Crystal & Space group & Case & Theory & Remark & Result \\
\hline
O-precovered Rh(111) (11.9 O per nm²) with adsorbed HF & - & simulation cell of 1.01 nm² in the surface plane & optB88-vdW//rev-vdW-DF2 & the same calculation in rev-vdW-DF2 missed its lab check on clean surfaces & adsorption energy E$_{ads}$ (negative = bound) -0.24 eV; shift in adsorption energy vs. the clean surface (positive if weaker) -0.03 eV \\
methylated silica glass (SiCOH) with three Si atoms for every two methyl groups (simulation cell Si$_{27}$C$_{18}$O$_{45}$H$_{54}$) & - & reaction Si-O + HF → Si-F + H-O of one molecule with one Si-O bond, for the bond with the lowest-energy transition state found & r2SCAN+rVV10 & barely checked against measurements; the glass is a bond-switching model; probably about 0.2 eV too low, to judge by coupled cluster on molecules & activation barrier ΔE‡ referenced to the molecule's most stable precursor state at the bond 1.00 eV \\
an isolated pair of neutral Ba and Tl atoms & - & lowest electronic state found, positive if the Tl end is positive & scalar-relativistic r2SCAN & - & dipole at 2.6 Å internuclear separation -3.07 D; dipole at 2.8 Å internuclear separation -4.03 D \\
iridium monosilicide (IrSi) & Pnma & interstitial Ir & RPBE + defect scattering theory & not checked against measurements; the crystal distorts easily, so it may depend on the cell; only the initial slope, as a whole at.% may add far less; may depend on the cell's size & Tr(Δρ$_{0}$)/(3c) (c → 0) 175 μΩ cm per at.% \\
gas-phase dissociative electron attachment e⁻ + SiH2(PMe3) → SiH(PMe3)⁻ + H & - & - & r2SCAN-D4//ωB97X-D3(BJ) & not checked against measurements & thermodynamic threshold (T = 0 K) 2.68 eV \\
anatase TiO$_{2}$ co-doped with 1 Y on Ti and 1 Cl on O sites per 8 formula units & - & stress-free P1 structure, lowest-energy arrangement identified & DFT-PBEsol & not checked against measurements; functionals give different space groups & min. optical phonon freq. at Γ (24 atoms/cell, no NAC) 36 1/cm; highest Γ-point optical phonon frequency (24-atom cell, without LO-TO splitting) 788 1/cm \\
the gas-phase dissociative electron attachment e⁻ + SiCl2I → SiCl2⁻ + I & - & - & B2GP-PLYP-D3(BJ)//ωB97X-D3(BJ) & not checked against measurements & thermodynamic threshold (T = 0 K) 0.28 eV \\
β-silicon nitride & P6$_{3}$/m & Zn replacing Si, total spin moment of 1 μB in the +1 charge state and 2 μB in the 0 charge state & hybrid DFT (HSE06) & the spin is unsure; a lower electronic state was found; one vibration describes it poorly; from an extrapolated curve; such values missed their lab check & Huang–Rhys factor in charge state +1, starting from the geometry of charge state 0 34 \\